Simulation summary

According to RPBE//r²SCAN+rVV10, hydroxylated α-Al2O3(1-102), with 4.1 terminal OH and 4.1 bridging OH per nm², after replacing 5.8 OH per nm² by F (1.22 nm² cell) (remark: a rebuilt layer, which a real surface needn't reach; the starting surface has a lower form) has a shift of the vacuum level from the unmodified surface (against the potential deep in the slab) of 0.98 eV.
At the HSE06 level, Al on Zr's site next to a vacancy of O in monoclinic ZrO2 [P21/c] (charge +2, spin 1/2, on the O site with 3 Zr at a mean 2.09 Å, about C1 symmetry, nucleus: Al with 5 O at 1.85 to 1.91 Å, part of the defect, 1.86 Å from the atom with the most spin) shows a quadrupole coupling eQVzz/h of ²⁷Al of 5.27 MHz, a field-gradient asymmetry η of 0.44, a net spin on the atom (in its Voronoi cell) of -0.009 electrons, a net s spin on the atom (in its PAW sphere) of -0.003 electrons, a net p spin on the atom (in its PAW sphere) of -0.006 electrons and a net d spin on the atom (in its PAW sphere) of -0.001 electrons.
According to r2SCAN, a P interstitial (P_i) in rhodium silicide (RhSi) [Pnma, orthorhombic] (most stable site, P takes a site of Si and pushes that atom out, P next to 6 Rh and 2 Si, host Si displaced off the lattice sites) has a Bader charge of P of -0.10 e and a Bader volume of P of 13.5 Å³.
According to r2SCAN, HfO2 (polar orthorhombic Pca2₁) doped with Y on 6.25% of the cation sublattice and charge-balanced by vacancies on 1.56% of O sites (clamped to the polar phase's (111) plane at 0% biaxial strain, in its own lowest orientation, one quasi-random Hf30Y2O63 cell) (remark: not checked against measurements) has a shortest edge of the pseudocubic cell of 5.048 Å, a middle edge of the pseudocubic cell of 5.095 Å and a longest edge of the pseudocubic cell of 5.256 Å.
According to transition-state theory with Eckart tunneling on ωB97M-V//ωB97X-D3(BJ) (ωB97X-V for some structures), the gas-phase reaction RuO(NH2)2F2 + NH3 → RuO(NH2)3F + HF (remark: this method missed its lab check on rates) has a log10 of the rate constant in cm³ molecule⁻¹ s⁻¹ (100 °C, high-pressure limit) of -18.4, a log10 of the rate constant in cm³ molecule⁻¹ s⁻¹ (200 °C, high-pressure limit) of -17.5, a log10 of the rate constant in cm³ molecule⁻¹ s⁻¹ (300 °C, high-pressure limit) of -16.8 and a log10 of the rate constant in cm³ molecule⁻¹ s⁻¹ (400 °C, high-pressure limit) of -16.3.
According to r2SCAN, an O atom (neighbours Ga at 1.90 Å (which has 4 O), In at 2.15 Å (5 O), In at 2.32 Å (6 O), In at 2.32 Å (6 O); 2.04 Å from the defect) at an O vacancy (charge +2; the missing O was bonded to 2 In and 1 Ga; nearest metals Ga at 1.8 Å, In at 2.0 Å, In at 2.5 Å, In at 3.4 Å and Zn at 3.5 Å) in amorphous oxide with a metal composition of In:Ga:Zn = 3:1:1 (remark: not checked against measurements; a learned potential made the glass; includes a lasting rearrangement of the glass; without the cell's charged background, about 0.2 eV higher per unit of positive charge; with the core hole its sign may differ) has an initial-state O 1s binding-energy shift (relative to its element's mean in the defect-free film) of 0.77 eV and an initial-state O 1s binding-energy shift (relative to the same atom without the defect) of 0.95 eV.
At the level of a mean-field microkinetic model on rev-vdW-DF2 (worse than guessing on published processes), thermal ALD of ZrSi2 on Si-terminated ZrSi2(021) (axes c < a < b) from ZrCl4, then SiH3N(CH3)2 (doses: 10 Pa for 2 s then 100 Pa for 10 s, with 5 s purges) (remark: this model missed its lab check; some by-products' volatility is assumed; saturation is unsure, as dense layers rebuild the surface; no growth of ZrSi2, with solid Si3N4 favoured; that may be false, as this functional puts deposition too far uphill) shows a net Si growth per cycle (100 °C) of 0.00 atoms/nm² and a net Zr growth per cycle (100 °C) of 0.00 atoms/nm².
At the HISS level, interstitial hydrogen near the interface between amorphous SiO2 and monolayer MoS2 (7.7 Å into the amorphous SiO2 from interface 2, bonded to 1 O at charge +1, bonded to 1 Si at charge -1) (remark: one site in one model; the same calculation in HSE06 missed its lab check) shows an effective correlation energy U (charge 0) of -1.26 eV.
At the binary-encounter-Bethe (BEB) theory on G0W0 levels//ωB97X-D3(BJ) level, gaseous Ga(Me-amd) (name: (N,N'-dimethylacetamidinato)gallium) (remark: not checked against measurements) shows a total electron-impact ionization cross section at 8 eV of 0.110 Å², a total electron-impact ionization cross section at 10 eV of 0.985 Å², a total electron-impact ionization cross section at 12 eV of 1.94 Å², a total electron-impact ionization cross section at 15 eV of 3.88 Å², a total electron-impact ionization cross section at 20 eV of 8.00 Å² and a total electron-impact ionization cross section at 30 eV of 13.8 Å².
At the r2SCAN level, In-site Ag (AgIn) in c-In2O3 (on the In site with 6 O neighbours at a mean 2.19 Å, net spin 0 μB at charge 0 and 1 μB at charge -1) (remark: the host also self-traps holes; such barriers missed their lab check, and real ones can be far lower) shows a classical capture barrier from the configuration-coordinate curves (hole capture at charge -1) of 0.22 eV and a Marcus capture barrier (hole capture at charge -1) of 0.12 eV.
According to HSE06//r²SCAN+rVV10, the reaction OH(surface) + 1/2 Br2(g) → Br(surface) + 1/2 O2(g) + 1/2 H2(g) on hydroxylated rutile SnO2(110) bearing 4.7 terminal and 4.7 bridging OH nm⁻², in which Br has replaced 9.3 OH nm⁻² (1.29 nm² cell) (remark: not checked against measurements; its electronic state is in doubt; sensitive to the slab's thickness) has a mean reaction energy (from zero up to this coverage) of 2.25 eV.
According to r²SCAN on HSE06 geometries, Al on Si's site next to Hf on Si's site in beta-Si3N4 [P63/m] (charge 0, spin 1/2, about Cs symmetry, nucleus: Si with 4 N at 1.69 to 1.77 Å, 3.39 Å from the atom with the most spin, mean of 2 alike) (remark: the isotropic part lacks core polarization) has an isotropic ²⁹Si hyperfine coupling a of 5.43 MHz and an axial ²⁹Si hyperfine coupling b (A∥ = a + 2b) of -0.48 MHz.
At the HSE06 on r²SCAN geometries level, a Zn atom (bonded to 5 O; 2.80 Å from the defect) at an O vacancy holding two H (charge +2; as one H on metal and a hydroxyl; the missing O was bonded to 2 In and 2 Zn; nearest metals In at 1.9 Å, Zn at 2.1 Å, Zn at 2.2 Å, Ga at 3.1 Å and In at 3.2 Å) in amorphous oxide with a metal composition of In:Ga:Zn = 1:1:4 (remark: such values missed their lab check; a learned potential made the glass) shows a quadrupole coupling C_Q of ⁶⁷Zn of -32.4 MHz.
According to optB88-vdW//rev-vdW-DF2, CHOH adsorbed on Rh(111) precovered with 1.3 (Cp) per nm² (1.57 nm² cell) (remark: the same calculation in rev-vdW-DF2 missed its lab check on clean surfaces) has a formation energy (against CH4(g), H2O(g) and H2(g)) of 1.19 eV.
According to B3LYP-D4/C-PCM, the second transition state in the aqueous cleavage of the Si-O bond of Si(OH)3-OSi(NH2)3 (a cluster model of silicon oxynitride) by H3PO4 (3 further explicit waters, etchant at 1 mol/L, associative path; at this point: Si-O breaks and 2 H transfers) has a Si-O distance (bond to the leaving group) of 1.953 Å and a magnitude of the imaginary frequency of 502 cm-1.
At the r²SCAN on r²SCAN+rVV10 geometries level, intact adsorbed Mo(NtBu)2(NMe2)2 on TMS-functionalized α-cristobalite SiO2(101) with 2.4 O-TMS and 2.4 OH per nm² (coverage 0.61 per nm²) (remark: one of several forms of this termination) shows a shift of the vacuum level by the adsorbate (relative to the adsorbate-free surface) of 0.02 eV.
At the LDA level, antipolar orthorhombic (Pbca) Hf0.5Zr0.5O2 doped with 3.12 cat.% Ba, charge-compensated by oxygen vacancies on 1.56% of the O sites (clamped to the polar phase's (001) plane at 0% biaxial strain, in its own lowest orientation, one quasi-random Zr16Hf15BaO63 cell) (remark: not checked against measurements) shows an energy relative to the polar Pca21 film of -14.5 meV per formula unit.
According to HSE06 on r²SCAN geometries, an O atom (bonded to 1 In, 1 Ga and 1 Zn; 3.40 Å from the defect) at an O vacancy (charge 0; the missing O was bonded to 1 In and 2 Ga; nearest metals Ga at 1.3 Å, In at 1.9 Å, Ga at 2.0 Å, Zn at 3.3 Å and Ga at 3.4 Å) in amorphous oxide with a metal composition of In:Ga:Zn = 1:4:1 (remark: such values missed their lab check; a learned potential made the glass) has a quadrupole coupling C_Q of ¹⁷O of 5.41 MHz.
According to r²SCAN+rVV10 on r²SCAN geometries, an extra Sr atom in OSG (SiCOH) with a CH3:Si ratio of 1:3 (charge 0, mean over cells' lowest sites) (remark: not checked against measurements; the glass is a bond-switching model) has a solution energy (against bulk Sr) of -0.47 eV and a solution energy (against a free Sr atom) of -2.44 eV.
According to PBE0-D3(BJ)//ωB97X-D3(BJ), the gas-phase ion-pair formation e⁻ + CrO2(NMe2)2 → CrO(NMe2)2⁺ + O⁻ + e⁻ (remark: not checked against measurements; the double hybrid and the other functionals disagree) has a thermochemical threshold energy at 0 K of 10.23 eV.
At the optB86b-vdW level, a bilayer of SnSSe (S-Sn-Se from the bottom) in AbC AbC stacking (sites lettered from the bottom, anions in capitals) (remark: not checked against measurements) shows an electrostatic potential step (vacuum above minus below) of 524.4 mV, an interlayer shear mode of rigid layers of 19.8 cm-1 and an interlayer breathing mode of rigid layers of 28.7 cm-1.
At the r2SCAN level, substitutional Si solute on the Pt site at a coherent (111) twin boundary in Pt [Fm-3m, cubic] (remark: not checked against measurements; a lower structure may be missing) shows a segregation energy (on the site nearest the fault plane, negative if bound) of -0.040 eV.
At the DD-RSH-CAM level, Ge on S's site in galena (PbS) [Fm-3m] shows a distance from the Ge atom to its nearest neighbour, Pb (charge -1) of 2.90 Å, a displacement of the Ge atom from the lattice site (charge -1) of 0.00 Å, a distance from the Ge atom to its nearest neighbour, Pb (charge -2) of 2.88 Å and a displacement of the Ge atom from the lattice site (charge -2) of 0.00 Å.
At the r2SCAN level, a Nb interstitial (Nb_i) in titanium aluminum nitride (Ti2AlN) [P63/mmc, hexagonal] (remark: not checked against measurements; it pushes an atom of Al off its site) shows a solution energy (against bulk Nb) of 3.15 eV.
According to r²SCAN+rVV10, the reaction SiH2Cl* → SiHCl* + H* (decomposition of an adsorbed fragment; the group's H moves to a surface Ge atom that is two bonds from its site, and its Si atom bonds to a surface Ge atom that is two bonds from its site) at the two atoms of one dimer (Ge-SiH2Cl and Sn-Cl) on Ge(001)-(2×1), bare except at the reaction site (2.56 nm² cell) (remark: not checked against measurements; a state with two lone dangling bonds may have a lower, spin-polarized form; the reference surface relaxed to a lower form) has a reaction energy of 0.22 eV.
At the DD-r²SCAN level, a Ge vacancy (VGe) in hexagonal GeO2 (net spin 0 μB at charge 0 and 1 μB at charge -1, in a metastable form at charge -1) (remark: one charge is never the lowest (negative U); from an extrapolated curve; such values missed their lab check) shows a relaxation energy (charge -1, from the geometry of charge 0) of 1.92 eV and a Huang Rhys factor (charge -1, from the geometry of charge 0) of 93.
At the DD-PBE0 on HSE06 geometries level, the vacancy–Li complex (VO–LiGa) in monoclinic Ga2O3 (charge -1, spin 1/2, on the O site with 3 Ga at a mean 1.91 Å and the Ga site with 6 O at a mean 2.00 Å, about C1 symmetry, nucleus: O with 4 Ga at 1.90 to 2.06 Å, 1.9 Å from the atom with the most spin) (remark: this charge is never the stable one) shows an isotropic ¹⁷O hyperfine coupling a of -40.2 MHz, an axial ¹⁷O hyperfine coupling b (A∥ = a + 2b) of -8.13 MHz, a quadrupole coupling eQVzz/h of ¹⁷O of -2.15 MHz and a net spin on the atom (in its Voronoi cell) of 0.049 electrons.
At the rev-vdW-DF2 level, an ordered monolayer of the phosphonic acid C18H39O3P (R-PO(OH)2 → RPO3* + H2, R = octadecyl) on adsorbate-free Ta(110) surface (remark: this kind of calculation missed its lab check) shows a packing density with the lowest energy per molecule (out of 3.72, 4.35 and 5.21) of 3.72 molecules/nm².
According to PBEsol on HSE06 geometries, the H–La complex (H_i–La_Hf) in hafnium oxide (HfO2) [Pca21, orthorhombic] (charge +1, spin 1/2, about C1 symmetry, nucleus: O with 1 O at 2.07 Å and 4 Hf at 2.21 to 2.29 Å, 2.07 Å from the atom with the most spin) (remark: a lower, rearranged state exists; the electron may be partly the host's own) has an isotropic ¹⁷O hyperfine coupling a of -46.9 MHz, an axial ¹⁷O hyperfine coupling b (A∥ = a + 2b) of -55.8 MHz, a quadrupole coupling eQVzz/h of ¹⁷O of -5.11 MHz and a net spin on the atom (in its Voronoi cell) of 0.351 electrons.
According to HSE06 on r²SCAN geometries, a Ga atom (bonded to 4 O; 3.46 Å from the defect) at interstitial H (charge -1; as a hydroxyl; nearest metals In at 2.3 Å, Ga at 2.5 Å, Ga at 2.6 Å, Ga at 2.7 Å and Zn at 3.0 Å) in amorphous oxide with a metal composition of In:Ga:Zn = 2:3:1 (remark: such values missed their lab check; a learned potential made the glass; metals trap two of the electrons, and in HSE06 such forms are almost never as stable as charge +1; includes a lasting rearrangement of the glass; the sign means little, as η is near 1) has a quadrupole coupling C_Q of ⁷¹Ga of -14.9 MHz.
According to LAK on r²SCAN geometries, diamond (space group Fd-3m) doped with 1.56 at.% substitutional tin on carbon sites (2.8×10²¹ atoms/cm³) (periodic array of neutral dopants, at the undoped r2SCAN lattice, no spin-orbit coupling) (remark: not checked against measurements) has a number of free carriers per dopant in the host's bands of 0.00.
According to rev-vdW-DF2, a 4-atom Nb cluster on Si(111), with one CH3 on each top Si atom (unreacted with the surface) (remark: the same calculation in r2SCAN+rVV10 missed its lab check; may include a change of the surface itself; rests on an intact structure that is metastable against reacting with the surface) has an energy of the heaped or upright form less the flat-lying form of -0.49 eV.